Formula	Space group	Theory	Result
lithium manganese nitride (Li$_{7}$MnN$_{4}$)	P4$_{2}$/nmc	r²SCAN shifted to the HSE06 gap	calculated offset of the absorption onset above the band gap 0.24 eV; direct absorption onset at α = 10 μm⁻¹ 2.74 eV; linear absorption coefficient (direct transitions, 589 nm) 0.00 per μm; η$_{max}$ of an ideal 0.5 μm thick solar cell (direct transitions only) 9.3 %
Li$_{3}$CmSe$_{3}$	R$\bar{3}$	HSE06	calculated energy band gap 3.45 eV
Mg9ZnGa2	P4/mmm	r2SCAN	interband imaginary permittivity ε″ at 3 eV 6.8; interband imaginary permittivity ε″ at 5 eV 1.1
La8CoSn2	C2/m	r2SCAN	elastic stiffness constant C$_{11}$ 74.9 GPa; elastic stiffness constant C$_{12}$ 33.7 GPa; elastic stiffness constant C$_{13}$ 27.6 GPa; elastic stiffness constant C$_{22}$ 75.0 GPa; elastic stiffness constant C$_{23}$ 25.1 GPa; elastic stiffness constant C$_{33}$ 69.6 GPa